| crystal | space group | case | observed | method | remark | magnetic moment per atom [μB per atom] |
|---|---|---|---|---|---|---|
| Co3Pt3Fe2 | R3m | - | - | DFT-r2SCAN | - | 1.6 |
| PbNiCl4 | C2/m | -1.5% biaxial strain in the (100) plane | - | rev-vdW-DF2 | - | 0.3 |
| monoclinic Ni3FeB4 | #6 | - | - | DFT-PBEsol | - | 0.1 |
| CoZnO2 | P3m1 | +1.5% biaxial strain in the (0001) plane | - | DFT-PBEsol | not the ground state | 0.8 |
| cubic FeCo | #221 | +1% [111] uniaxial strain | unstrained FeCo (CuZn type, Pm-3m): saturation moment per atom = 2.35 μB (0 K, ordered state) | DFT-PBEsol | - | 2.2 |
| MgMn2F10 | C2 | - | - | PBE+U | - | 0.5 |
| tetragonal Cr2La2SrO7 | #139 | - | - | PBE+U | - | 0.0 |
| Co3PdMn2 | P3m1 | - | - | DFT-r2SCAN | - | 1.6 |
| tetragonal CoCaO2 | #123 | -1.6% [100] uniaxial strain | - | BLYP+U | - | 0.6 |
| thortveitite-type manganese(II) pyrophosphate | #12 | (100) biaxial strain, ε = -1% | - | DFT-r2SCAN | - | 0.9 |
| cubic manganese disulfide | #227 | +0.75% [111] uniaxial strain | - | DFT-PBEsol | - | 0.9 |
| VReTe4 | P-6m2 | at 3 GPa | - | rVV10 | - | 0.2 |
| monoclinic MnCo2Fe | #12 | - | - | DFT-r2SCAN | - | 2.5 |
| rhombohedral NiCoCu2F6 | #148 | - | - | PBE+U | - | 0.1 |
| Cu2CoSn | Fm-3m | - | - | TPSS | - | 0.3 |
| tetragonal NdBC | #107 | with the lattice vectors of LaBC | - | DFT-PBEsol | - | 1.0 |
| orthorhombic CoCuRuTa | #47 | at 7.5 gigapascals | - | vdW-DF-cx | - | 0.1 |
| thortveitite-type manganese pyrovanadate | - | (100) biaxial strain, ε = +3% | - | PBE+U | - | 0.9 |
| cubic MoNiCa2O6 | #225 | - | - | PBE+U | - | 0.2 |
| hexagonal ordered ReS0.5Se1.5 | #187 | with the lattice vectors of W2SSe3 | - | PBE+D3(BJ) | - | 0.0 |
| orthorhombic NiPtFe2 | #47 | (010) biaxial strain, ε = +1.5% | - | DFT-PBEsol | - | 1.6 |
| orthorhombic FeGeSi | #69 | (001) biaxial strain, ε = +3% | - | DFT (LDA) | - | 0.0 |
| HfZrVSe6 | P3m1 | - | - | PBE+D3(BJ) | - | 0.1 |
| tetragonal PtTaMn6N2 | #123 | with the lattice vectors of Mn6RuPtN2 | - | LAK | - | 1.8 |
| rhombohedral Fe2RuScO6 | #146 | - | - | DFT-PBEsol | - | 0.1 |
| PbVSe3 | Pm-3m | - | - | DFT-HSE06 | not the ground state; doubtful | 0.3 |
| layered MnLi2O3 | - | - | - | WC | - | 0.0 |
| rhombohedral Rh4FeCrGe2 | #166 | - | - | DFT-PBEsol | - | 1.0 |
| perovskite rubidium manganese fluoride | - | - | - | DFT-PBE | not the ground state | 1.0 |
| orthorhombic IrRuTi2O8 | #35 | uniaxial ε_[010] = -3%, ε_⊥ = 0 | - | DFT (LDA) | - | 0.0 |
| orthorhombic MnCrNb2P2 | #31 | - | - | DFT-PBEsol | - | 0.5 |
| VBr3 | - | sheet, +1% biaxial strain in its plane | - | DFT-PBEsol | - | 0.5 |